B1 Ba1 Ga2 Ir2 in P4/mmm was studied in r2SCAN, where its electrons per atom (filled shells, Ba 5p) equals 5.9, its band centre from the Fermi level (filled shells, Ba 5p) equals -13.96 eV, its electrons per atom (filled shells, Ir 5d) equals 7.9, its band centre from the Fermi level (filled shells, Ir 5d) equals -4.13 eV, its electrons per atom (filled shells, Ga 4s) equals 1.4 and its band centre from the Fermi level (filled shells, Ga 4s) equals -6.98 eV.

Co2 H3 Mo2 Na1 O10 in C2/m was studied in r2SCAN+U, where its electrons per atom (filled shells, Co 3d) equals 7.2, its band centre from the valence band top (filled shells, Co 3d) equals -2.29 eV, its electrons per atom (filled shells, Mo 4d) equals 3.4, its band centre from the valence band top (filled shells, Mo 4d) equals -4.57 eV, its electrons per atom (filled shells, O 2p) equals 4.9 and its band centre from the valence band top (filled shells, O 2p) equals -3.19 eV.

Within r2SCAN, In3 Ti1 Zr12 in P4/mmm is found to have a plasma frequency of 2.61 eV, a rms Fermi velocity of 2.47 ×10⁵ m/s, a resistivity times mean free path of 19.2 ×10⁻¹⁶ Ω m², a lowest plasma frequency of 2.35 eV, a highest plasma frequency of 2.73 eV and a resistivity times mean free path along best axis of 17.0 ×10⁻¹⁶ Ω m².

Within r2SCAN+rVV10, C6H4Cl4GaNSTe in P-1 is found to have a quadrupole coupling size (S) of 16.3 MHz and a highest NQR line (S) of 8.17 MHz.